Computed values

Q: What does LAK on r2SCAN geometries give for an O atom (neighbours Ga at 1.84 Å (which has 4 O), Ga at 1.86 Å (3 O), Zn at 1.91 Å (4 O); 2.99 Å from the defect) at an O vacancy with one H 3.6 Å away (charge 0; as H on metal; the missing O was bonded to 1 In, 2 Ga and 1 Zn; the metals nearest to the vacant site are Ga at 1.8 Å, Zn at 2.7 Å, Ga at 3.0 Å, Ga at 3.4 Å and Ga at 3.7 Å) in a-InGaZnO$_4$ at a low density of 4.75 g/cm³ (remark: not checked against measurements; a learned potential made the glass; this form is never the stable one in HSE06)?
A: The ¹⁷O isotropic hyperfine coupling constant is -95.0 MHz, the ¹⁷O HFC tensor principal value of least magnitude is -82.0 MHz, the ¹⁷O hyperfine principal value (intermediate in magnitude) is -83.0 MHz and the largest-magnitude ¹⁷O A-tensor principal component is -121 MHz.